Calculated properties

| Formula | Space group | System | Functional | Remark | Result |
|---|---|---|---|---|---|
| pristine Ru(0001) | - | reaction HfCp(NMe2)3 → Hf(C5H5)(NMe2)2* + NMe2* (HfCp(NMe2)3 = (cyclopentadienyl)tris(dimethylamido)hafnium) at a full inhibitor layer of CF3COOH (bound by CF3COOH → C2O2F3* + ½ H2; 6.3 per nm²), less one molecule per cell,, 1.57 nm² supercell, gas pressure 10 Pa | transition-state theory on optB88-vdW//r2SCAN+rVV10 | not checked against measurements; an unconfirmed saddle; the adsorbed precursor is ionized, so this holds only at about one per cell; the inhibitors move aside, over an unknown barrier; the product can fall back, so it assumes a further step that takes 1 s; with estimated vibrations | log10 of the site-normalised net rate (s⁻¹) at 150 °C, parallel reactions not considered -29.5; log10 of the site-normalised net rate (s⁻¹) at 250 °C, parallel reactions not considered -27.8; log10 of the site-normalised net rate (s⁻¹) at 350 °C, parallel reactions not considered -26.6 |
| H-covered Si(110) | - | reaction CH3(g) + H* → CH4(g) (abstraction by a radical) at a surface Si atom, 1.25 nm² cell | transition-state theory on HSE06-D3(BJ)//r2SCAN+rVV10 with a CCSD(T) cluster correction | r2SCAN+rVV10 missed its lab check on barriers | log10 of the gas-surface reaction rate per available site (s⁻¹) at a reactant partial pressure of 1 Torr and 400 °C 3.1; log10 of the gas-surface reaction rate per available site (s⁻¹) at a reactant partial pressure of 1 Torr and 600 °C 3.5; log10 of the gas-surface reaction rate per available site (s⁻¹) at a reactant partial pressure of 1 Torr and 800 °C 3.7; log10 of the gas-surface reaction rate per available site (s⁻¹) at a reactant partial pressure of 1 Torr and 1000 °C 3.9 |
| Si replacing Sc at the coincidence heterointerface of Al3Sc(111) and the Ti-terminated (111) face of TiN | - | 1 solute per 0.87 nm², 1:4 surface unit cell match, twist angle 0°, TiN strain -3.4% and -3.4% | DFT-r2SCAN | not checked against measurements; an idealized interface, with no sites tried inside the TiN; the conductor would break within itself first | free-surface segregation energy from a substitutional site in bulk Al3Sc (negative if bound), solute on the Al3Sc fracture surface -0.98 eV |
| LaRu2P2 | I4/mmm, #139 | r2SCAN-relaxed structure | DFT-PBEsol | - | average carrier speed at the Fermi level 5.03 ×10⁵ m/s |
| nickel monosilicide (NiSi) | Pnma, #62 | vacancy-mediated migration of sodium, at a Si lattice site with a paired Si vacancy, cell axes ordered b < a < c | optB86b-vdW on r2SCAN geometries | not checked against measurements | solute–vacancy binding energy (positive = attractive) 0.05 eV |
| CHCHCCCH* decomposition to CHCCCH* + CH* on an Si-terminated IrSi(011) slab with axes labelled so that b < a < c | - | - | harmonic transition-state theory on optB88-vdW//rev-vdW-DF2 | the same calculation in rev-vdW-DF2 missed its lab check on barriers | log10 of the forward rate coefficient in s⁻¹ at 200 °C -6.3; log10 of the forward rate coefficient in s⁻¹ at 300 °C -3.0; log10 of the forward rate coefficient in s⁻¹ at 400 °C -0.6; log₁₀(k_−1/s⁻¹), reverse step, per site with θ = 1 for each reacting adsorbate, T = 300 °C 10.0 |
| 3C-SiC | F-43m | Pd on Si's site | DFT-HSE06 | - | distance between Pd and its nearest neighbor C in the +2 charge state 2.00 Å; Pd off-site displacement, q = +2 0.01 Å; distance between Pd and its nearest neighbor C in the +1 charge state 2.01 Å; Pd off-site displacement, q = +1 0.02 Å; distance between Pd and its nearest neighbor C in the 0 charge state 2.03 Å; Pd off-site displacement, q = 0 0.00 Å |
| SiF* on Mo(111) | - | surface cell area 1.2 nm² | rev-vdW-DF2 | lies above a mixture of thinner and denser layers in rev-vdW-DF2 | φ (coverage 6.7 nm⁻²) 6.03 eV; mean net charge per adsorbate from Bader analysis, coverage 6.7 per nm² -0.39 e |
| dititanium nitride (Ti2N) | P42/mnm, #136 | interstitial oxygen (O_i) diffusion, ∥ [001] (fastest axis), P_H2O = P_H2 = 1 bar, dilute behavior assumed, formation of compound phases excluded | r2SCAN + harmonic transition-state theory | not checked against measurements; one saddle of the network is mostly a move of host atoms, with an assumed prefactor; beyond the dilute limit, so only a formal value | log10 permeability in atoms/(m·s) at 100 °C 40.3; log10 permeability in atoms/(m·s) at 400 °C 31.2; log10 permeability in atoms/(m·s) at 800 °C 27.2 |
| anatase TiO2 with 2 Dy for Ti and 1 O vacancy in 12 formula units | - | lowest arrangement found, stress-free, space group P1, the ideal anatase cell's axes a ≤ b | DFT-PBEsol | the same calculation in PBEsol on the r2SCAN+rVV10 structure missed its lab check; the anatase cell is partly reconstructed | ε∞ along a 5.98; ε∞ along b 5.74; optical permittivity ε∞ along c 6.02 |
| chlorine adatom on the silicon-terminated CoSi2(111) surface | - | - | detailed balance with unit sticking on optB88-vdW//rev-vdW-DF2 | the same calculation in rev-vdW-DF2 missed its lab check on binding energies | lg(k_des/s⁻¹) at T = 200 °C -18.8; lg(k_des/s⁻¹) at T = 300 °C -13.1; lg(k_des/s⁻¹) at T = 400 °C -9.0 |
| low-density a-InGaZnO4 model with ρ = 5.24 g·cm⁻³ | - | O atom (bonded to 2 In, 1 Ga and 1 Zn; 3.87 Å from the defect) at interstitial H (charge +1; as a hydroxyl; nearest metals Zn at 2.4 Å, In at 2.5 Å, In at 2.7 Å, In at 2.7 Å and Zn at 3.6 Å) | DFT-r2SCAN | such values missed their lab check; a learned potential made the glass | nuclear quadrupole coupling constant C_Q of ¹⁷O 5.09 MHz; electric field gradient asymmetry parameter 0.16 |
| gaseous SiCl3(NEt2)⁻ | - | doublet, anion of: trichloro(diethylamino)silane | ωB97X-D3(BJ) | - | highest chlorine atomic spin population (Hirshfeld) 0.19; Hirshfeld spin population on the NEt2 ligand 0.06 |
| Y replacing a host Hf atom at the head-to-tail 90° domain wall lying in the (011) plane of orthorhombic HfO2 (Pca2_1, No. 29) | - | b–c twin boundary via (a,c,b), defect with q = -1 at (0.5, 0.5, 0) in nonpolar parent coordinates, areal defect density 1/(74 Å²), boundary migrates with O remaining in the same cation tetrahedron | HSE06 on r2SCAN+rVV10 geometries | not checked against measurements; the periodic cell distorts the wall's potential step; the wall slides freely from some places; uncorrected for its images' field, which can attract the wall | overall migration barrier of the domain wall past the defect in the easier direction 0.145 eV; overall migration barrier of the domain wall past the defect in the harder direction 0.170 eV |
| the reaction WO((CH3)3CN)* → W((CH3)3CN)* + O* on W(110) | - | - | optB88-vdW//rev-vdW-DF2 | this method puts whole depositions too far uphill; a bond is so stretched that an adsorbate may be little more than its pieces; a ligand is bound by another atom than usual | reaction energy relative to isolated adsorbed species, without coadsorbate interactions -0.24 eV |
| amorphous mixed oxide of indium, gallium and zinc in the atomic proportions 1:1:4 | - | Ga atom (bonded to 5 O; 3.61 Å from the defect) at interstitial H (charge -1; as H on metal; nearest metals Zn at 1.7 Å, In at 1.8 Å, Zn at 2.6 Å, Ga at 3.2 Å and Zn at 3.2 Å) | DFT-r2SCAN | not checked against measurements; a learned potential made the glass; usually not the lowest form at this charge; without the cell's charged background, about 0.2 eV higher per unit of positive charge; with the core hole its sign may differ | Ga 1s binding energy shift in the initial-state approximation, relative to the Ga mean in the pristine film -0.12 eV; initial-state gallium 1s core-electron binding energy minus that of the same atom without the defect -0.02 eV |